Q: What does GGA-PBEsol give for Na3LiI4 (space group P-43m)?
A: The lowest Γ-point phonon frequency excluding acoustic modes (imaginary reported as negative) is 23.30 cm^-1 and the relative permittivity ε_r (electronic contribution, averaged over directions) is 2.801.

Q: What does GGA-PBE give for Ge3SiO8 (space group Cmmm)?
A: The lowest Γ-point phonon frequency excluding acoustic modes (imaginary reported as negative) is 168.9 cm^-1, the relative permittivity ε_r (electronic contribution, averaged over directions) is 4.226 and the n_avg (long-wavelength limit, mean over directions) is 2.056.

Task: estimate the GGA-PBEsol result for ScInN2 (space group C2/m) (-2.25% biaxial strain in the (001) plane).
Answer: lowest Γ-point phonon frequency excluding acoustic modes (imaginary reported as negative) 136.0 cm^-1

Task: estimate the SevenNet-0 (machine-learned potential) result for MnFe2Co (space group P3m1).
Answer: lowest Γ-point phonon frequency excluding acoustic modes (imaginary reported as negative) 92.52 cm^-1

Task: estimate the GFN1-xTB (tight binding) result for an atomically thin sheet of C (uniaxial ΔL/L_0 = -1% along the in-plane direction orthogonal to a shortest lattice vector).
Answer: lowest Γ-point phonon frequency excluding acoustic modes (imaginary reported as negative) 763.3 cm^-1

Task: estimate the MACE-MPA-0 (machine-learned potential) result for BaAl2TiO6 (space group P2_1/m).
Answer: lowest Γ-point phonon frequency excluding acoustic modes (imaginary reported as negative) -208.3 cm^-1

Q: What does r²SCAN give for wurtzite AlAs (space group P6_3mc)?
A: The lowest Γ-point phonon frequency excluding acoustic modes (imaginary reported as negative) is 76.63 cm^-1.

Task: estimate the rev-vdW-DF2 result for tetragonal PtS (-3% equibiaxial strain in (100)).
Answer: lowest Γ-point phonon frequency excluding acoustic modes (imaginary reported as negative) 105.9 cm^-1

Task: estimate the MACE-MPA-0 (machine-learned potential) result for Ti3Co3Cu2Al4 (space group C222).
Answer: lowest Γ-point phonon frequency excluding acoustic modes (imaginary reported as negative) -45.52 cm^-1

Task: estimate the MACE-MPA-0 (machine-learned potential) result for Ru4GeSi3 (space group R3).
Answer: lowest Γ-point phonon frequency excluding acoustic modes (imaginary reported as negative) 119.0 cm^-1

Q: What does GGA-PBEsol give for NiW (space group P4/mmm)?
A: The lowest Γ-point phonon frequency excluding acoustic modes (imaginary reported as negative) is 174.4 cm^-1.

Q: What does PET-OMat-S (machine-learned potential) give for CdMg2CuO4 (space group Pm)?
A: The lowest Γ-point phonon frequency excluding acoustic modes (imaginary reported as negative) is 72.54 cm^-1.

Q: What does PET-MAD-S 1.6 (machine-learned potential) give for an atomically thin sheet of HfSnSe4 (keeping the HfSnS4 lattice)?
A: The lowest Γ-point phonon frequency excluding acoustic modes (imaginary reported as negative) is 53.30 cm^-1.

Task: estimate the GGA-PBE result for cubic Ag2O (space group Pn-3m).
Answer: lowest Γ-point phonon frequency excluding acoustic modes (imaginary reported as negative) 44.84 cm^-1

Task: estimate the EAM (force field) result for WMo (space group Cmmm) (uniaxially strained by +1% along [001]).
Answer: lowest Γ-point phonon frequency excluding acoustic modes (imaginary reported as negative) 145.4 cm^-1

Q: What does GGA-PBE give for TiO2 (anatase)?
A: The lowest Γ-point phonon frequency excluding acoustic modes (imaginary reported as negative) is 119.1 cm^-1, the relative permittivity ε_r (electronic contribution, averaged over directions) is 6.715, the n_avg (long-wavelength limit, mean over directions) is 2.591 and the extraordinary minus ordinary refractive index is -0.107.
In the lab, it shows an electronic permittivity of 6.25 (anatase, single crystal, from square of refractive index), a refractive index of 2.52 (anatase, powder, pigment) and a size of the birefringence of 0.07 (anatase, single crystal, at 589 nm).